DFT results

elemental silicon (Si) (Fd-3m), Bi dopant on the Si lattice site at the Shockley partial with 90° between its line and Burgers vector, Burgers vector 1/6⟨112⟩, line along ⟨110⟩, glide plane (111), core structure: glide set, with the single-period reconstruction, one defect per 15.4 Å of line by DFT (r2SCAN) (remark: this method missed its lab check) -> Eb to the dislocation (Eb > 0 attractive), EF − E_VBM = 0.08 eV 0.48 eV, Eb to the dislocation (Eb > 0 attractive), EF − E_VBM = 0.59 eV 0.52 eV